Crystal, Symmetry, Theory, Remark, Result, experiment
TlBa2TaO6, Fm-3m, r2SCAN meta-GGA, -, magnetic moment per atom 0.00 μB/atom, -
Ac2Be2O5, C2/c, r2SCAN meta-GGA, -, ρ_calc 8.29 g/cc; decomposition energy (negative if stable) -3 meV/atom; cohesive energy (E_coh) 6.52 eV/atom, -
KZr3C2S2, R-3m, r2SCAN meta-GGA, -, shear modulus 81 GPa; E-modulus 197 GPa, -
ScBr2, P-3m1, r2SCAN+D4, -, formation energy from the elements -1.75 eV/atom, -
Ni8In4MoTe8, P6_3/mmc, r2SCAN+rVV10, -, magnetic moment per atom 0.00 μB/atom, -
aluminum titanate (Al2TiO5), C2/c, r2SCAN meta-GGA, -, ρ_calc 4.02 g/cc; decomposition energy (negative if stable) 56 meV/atom; cohesive energy (E_coh) 6.52 eV/atom, Al2TiO5 (Cmcm): density 3.73 g/cm³ (theoretical (X-ray) density)
W3Ni4Pt2, Immm, r2SCAN meta-GGA, -, ρ_calc 16.41 g/cc; decomposition energy (negative if stable) 30 meV/atom; cohesive energy (E_coh) 6.13 eV/atom; density of states at the Fermi energy 0.58 per eV per atom, -
LiGeS, R-3m, HSE06 hybrid DFT, -, computed smallest direct gap 0.58 eV; computed Eg (with SOC) 0.50 eV, -
Pa3O, Immm, r2SCAN meta-GGA, -, atomic volume 20.8 Å³ per atom, -
MnRh2Al4, R-3m, r2SCAN meta-GGA, -, formation energy from the elements -0.81 eV/atom, -
Co4Ru2OsGa5, P4/mmm, r2SCAN meta-GGA, -, ρ_calc 10.93 g/cc; decomposition energy (negative if stable) 98 meV/atom; cohesive energy (E_coh) 4.64 eV/atom; density of states at the Fermi energy 0.27 per eV per atom, -
YZrP2, P4/mmm, r2SCAN meta-GGA, -, ρ_calc 4.92 g/cc; decomposition energy (negative if stable) 67 meV/atom; cohesive energy (E_coh) 5.80 eV/atom; density of states at the Fermi energy 0.32 per eV per atom, -
Rh4Pd2Pt, R-3m, r2SCAN meta-GGA, the magnetic order is undecided, magnetic moment per atom 0.08 μB/atom, -
CsCl-type cesium bromide, -, r2SCAN+rVV10, -, bulk modulus 18 GPa, bulk modulus 15.7 GPa (B2 (CsCl-type))
UCoC2, P4/nmm, r2SCAN meta-GGA, -, computed band gap Eg 0.00 eV, -
BaCrO3, Pnma, r2SCAN meta-GGA, -, ρ_calc 4.84 g/cc; decomposition energy (negative if stable) 59 meV/atom; cohesive energy (E_coh) 5.45 eV/atom, -